DFT results

crystal & symmetry & case & theory & result \\
\hline
YScAlN3 & Imm2 & - & PBE & a-axis lattice constant 3.167 Å; b 4.681 Å; lattice parameter c 9.523 Å; mass density 4.772 g/cc; mean nearest-neighbor separation 2.168 Å \\
SbVAs2F2 & P-6m2 & -1.5% biaxial strain in the (0001) plane & PBE+D3(BJ) & a-axis lattice constant 2.954 Å; lattice parameter c 12.85 Å; mass density 6.166 g/cc; mean nearest-neighbor separation 2.506 Å; distance from fluorine to the closest atom in its first coordination shell 2.416 Å; distance from fluorine to the furthest atom in its first coordination sphere 2.416 Å \\